Calculated properties

Within DFT-r2SCAN, Zn interstitial at the 30° Shockley partial dislocation in Si (silicon) in Fd-3m, cubic (Burgers vector 1/6⟨112⟩, line along ⟨110⟩, glide plane (111), core structure: glide set, with its core atoms paired along the line, one defect per 15.4 Å of line) (remark: this method missed its lab check) is found to have a dislocation binding energy with the Fermi level at the middle of the band gap, positive if attractive, defect charge +1 in the bulk and 0 at the dislocation core of 1.29 eV, a dislocation binding energy of the defect with charge +1, positive if attractive of 0.95 eV and a dislocation binding energy of the defect with charge 0, positive if attractive of 1.30 eV.
Within DFT-r2SCAN, a complex of a substitutional Sn impurity at the Ga site and a missing Ga atom in beta-gallium oxide (charge -2, on the Ga site with 4 O at 1.84 to 1.87 Å, atom: O with 2 Ga at 1.83 to 1.93 Å and 1 Sn at 2.06 Å, 1.9 Å from the defect) is found to have a ground-state partial charge on oxygen from Bader analysis of -1.29 e and a defect-induced change in the Bader charge on oxygen of 0.01 e.